Computed values

crystal & symmetry & case & functional & remark & result \\
\hline
gas-phase reaction ZrF4 → ZrF3 + F & - & - & a collision-limit estimate on ωB97M(2)//PBE0-D3(BJ) with Lindemann falloff & not checked against measurements & log10 of the upper limit to the rate constant in s⁻¹ at 300 °C in 100 Pa of N$_2$ -41.6 \\
the reaction CH2CHCHCH* → CHCHCHCH* + H* on Si-terminated tetragonal MoSi2(112) & - & - & optB88-vdW//rev-vdW-DF2 & the same calculation in rev-vdW-DF2 missed its lab check; the surface itself rearranges & activation energy from the adsorbed reactant 1.57 eV \\
bare RuAl(110) surface & - & C atom (bonded to 3 H and N) of intact adsorbed HNEtMe, coverage 1.00 per nm² & r2SCAN+rVV10 & - & shortest C–H bond length 1.09 Å; longest C–H bond length 1.10 Å; carbon–nitrogen bond length 1.48 Å; z coordinate relative to the highest non-hydrogen atom of the slab without adsorbate 3.0 Å \\
amorphous-phase InGaZnO$_4$ & - & O atom (bonded to 1 In, 1 Ga and 2 Zn; to 1 Ga and 2 Zn without the defect; 2.64 Å from the defect) at an O vacancy holding two H (charge 0; as two H on metals; the missing O was bonded to 3 In and 1 Zn; nearest metals Zn at 1.9 Å, In at 2.2 Å, In at 2.2 Å, In at 2.3 Å and Zn at 3.0 Å) & r²SCAN & not checked against measurements; a learned potential made the glass; with the core hole its sign may differ & initial-state oxygen 1s core-electron binding energy minus its mean value in the film without defects 0.45 eV; initial-state O 1s core-level binding energy shift relative to the same atom in the defect-free structure 0.02 eV \\
O interstitial near the amorphous Al$_2$O$_3$/amorphous InGaZn$_4$O$_7$ interface & - & 2.5 Å into the amorphous InGaZn4O7 from interface 2, bonded to 3 In at charge 0, bonded to 3 In at charge -2 & r²SCAN & one site in one model; a metastable level in HSE06; the glass itself may hold the carrier; includes a wider rearrangement of the stack; not converged with the cell's size; the same calculation in HSE06 missed its lab check & (-1/-2) charge transition level above the VBM of amorphous InGaZn$_4$O$_7$ 0.76 eV \\
adsorbed CO$_2$ on the Si-terminated (011) facet of IrSi (axes chosen so that b < a < c) & - & - & rev-vdW-DF2 & this method missed its lab check & energy of adsorption (negative = exothermic) -0.97 eV; energy of formation from H$_2$O(g), CH$_4$(g) and H$_2$(g) 1.01 eV \\
amorphous Si$_{36}$F$_8$O$_{68}$ representing fluorosilicate glass (SiOF) with 7 at.% F & - & reaction Si-F + H2 → Si-H + HF of one molecule with one Si-F bond, at one 1.58 Å bond picked as typical, with the attacked Si bonded to F at 1.58, O at 1.61, O at 1.61 and O at 1.61 Å, and the leaving F to 1 Si & PBE0-D3(BJ) on r2SCAN+rVV10 geometries & the glass is a bond-switching model & calculated Γ-point band gap of the cell before the molecule is introduced 8.45 eV; calculated E$_g$(Γ) of the cell in the reactant complex 8.49 eV; calculated E$_g$(Γ) at the transition state 8.47 eV; calculated cell bandgap at the Γ point after the reaction 8.49 eV \\
rock-salt MgO & - & (H$_\text{i}$ + V$_\text{Mg}$) complex, charge 0, spin 1/2, about C4v symmetry, nucleus: O with 6 Mg at 2.08 to 2.15 Å, 2.94 Å from the atom with the most spin, mean of 4 alike & r2SCAN on HSE06 geometries & HSE06, which gave the structure, may spread the hole too far; in a test radical the isotropic part was over 25% off the all-electron value & isotropic ¹⁷O hyperfine constant A$_{iso}$ -3.89 MHz; ¹⁷O axial hyperfine parameter b with A∥ = a + 2b -6.00 MHz \\
non-crystalline Al$_2$O$_3$ with 7.2 surface OH groups per square nanometer & - & reaction C10H23OSi* + H* → C10H24OSi at a full inhibitor layer of (dimethylamino)dimethyl(octyl)silane (bound by SiMe2(nOct)(NMe2) + H* → SiC10H23* + C2H7N; 2.7 per nm²), 1.11 nm² cell & transition-state theory on rev-vdW-DF2//r2SCAN+rVV10 & r2SCAN+rVV10 missed its lab check on layers' densities and losses; crowded by its periodic images; one patch of a glass that a learned potential made; the loss may only thin the layer; the slab has a lower form & log10 of the net rate per site in s⁻¹ at 150 °C, ignoring competing reactions 2.3; log10 of the net rate per site in s⁻¹ at 250 °C, ignoring competing reactions 5.9; log10 of the net rate per site in s⁻¹ at 350 °C, ignoring competing reactions 8.3; log10 of the net rate per site in s⁻¹ at 450 °C, ignoring competing reactions 10.0 \\
H atom transfer from adsorbed CH$_2$OH to the Si-terminated Mo$_3$Si(110) surface, leaving CHOH* & - & - & optB88-vdW//rev-vdW-DF2 & not checked against measurements & ΔE$_{rxn}$ (species adsorbed separately) 0.58 eV \\
hcp Mg & - & - & PBEsol + Boltzmann transport with electron-phonon scattering & - & electron-phonon resistivity at 295 K along [100] 3.95 μΩ-cm; c-axis phonon-limited resistivity at 295 K 3.35 μΩ-cm; phonon-limited electrical resistivity at 295 K from the direction-averaged conductivity 3.73 μΩ-cm; EMFP at 295 K (ρλ product / phonon-limited resistivity) 25.2 nm \\
bare zinc-blende ZnS(110) & - & surface S atom (bonded to 3 Zn; level with the surface's top heavy atom; one of 6 alike) & r2SCAN on r2SCAN+rVV10 geometries & - & S Bader charge (ground state) -0.89 e; net Bader charge of the core-ionized sulfur atom, core-hole charge included -0.54 e \\
gaseous Co(OAc) & - & name: (acetato)cobalt & ωB97X-D3(BJ) & - & center-to-ligand d$_{min}$(Co–O) 2.024 Å; longest Co–O distance from the central atom to a ligand 2.070 Å; O–Co–O valence angle 65 degrees \\
H-covered AlN(0001)-2×2 with N adatoms & - & neutral Y atom on Al's site, 1.00 nm² cell & r2SCAN+rVV10 & charges from the smooth valence density & Bader charge of the Y atom (in the top atomic layer (a covered site)) 1.98 e; Bader charge of the Y atom (in the top atomic layer (a site that bears an adatom)) 2.08 e; Bader charge of the Y atom (in the third atomic layer) 2.01 e; Bader charge of the Y atom (in the fifth atomic layer) 1.96 e \\
bixbyite In$_2$O$_3$ & #206 & Mn$_\text{In}$, charge 0, spin 2, on the In site with 6 O at a mean 2.19 Å, about C2 symmetry & DD-PBE0 on HSE06 geometries & - & spin population summed over all In atoms 0.03 electrons; spin population summed over all Mn atoms 3.87 electrons; spin population summed over all O atoms 0.10 electrons \\
CH$_4$* → CH$_3$* + H* on the Si-terminated tetragonal WSi$_2$(112) surface & - & - & rev-vdW-DF2 & - & length of the breaking C-H bond in the transition state 1.41 Å; magnitude of the TS imaginary frequency with the slab atoms held fixed 1261 cm⁻¹; Bader charge on the adsorbate in the transition state (net) -0.34 e; zero-point vibrational energy correction to the forward reaction barrier -0.13 eV \\